Simulation summary

Compound, System, Functional, Remark, Result
Si(100)-(2×1):H with one H per dimer atom, "etch step (*Si)2(*SiH)Si(NH2) + H2O(g) → (*Si)2Si(NH2)(OH) + *SiH2 (H2O breaking the Si-Si dimer bond), 1.18 nm² cell", transition-state theory on HSE06-D3(BJ)//r2SCAN+rVV10, r2SCAN+rVV10 missed its lab check on barriers, "log10 of the rate of crossing the barrier in s⁻¹ (from the gas at 1 Torr, per free site, 25 °C) -15.8; log10 of the rate of crossing the barrier in s⁻¹ (from the gas at 1 Torr, per free site, 250 °C) -8.2; log10 of the rate of crossing the barrier in s⁻¹ (from the gas at 1 Torr, per free site, 600 °C) -4.1; log10 of the rate constant of crossing the barrier in s⁻¹ (from the adsorbed state, 25 °C) -9.9; log10 of the rate constant of crossing the barrier in s⁻¹ (from the adsorbed state, 250 °C) -0.5"
α-cristobalite SiO2 cut along the (101) plane and hydroxylated to 4.9 Q³ Si–OH groups per nm², "etch step (*O)SiF3 + CF4(g) → *OCF3 + SiF4(g) (CF4 breaking the last Si-O back bond; once the site has reacted with 2 HF), 1.63 nm² cell", transition-state theory on rev-vdW-DF2//r2SCAN+rVV10, r2SCAN+rVV10 missed its lab check on barriers, "log10 of the rate of crossing the barrier in s⁻¹ (from the gas at 1 Torr, per free site, 25 °C) -47.9; log10 of the rate of crossing the barrier in s⁻¹ (from the gas at 1 Torr, per free site, 250 °C) -27.3; log10 of the rate of crossing the barrier in s⁻¹ (from the gas at 1 Torr, per free site, 600 °C) -16.1; log10 of the rate constant of crossing the barrier in s⁻¹ (from the adsorbed state, 25 °C) -39.5"